compound & space group & method & magnetic moment [μ_B/atom] \\
\hline
AlCo$_{2}$FeC & P4/mmm & PBEsol+SOC & 0.2 \\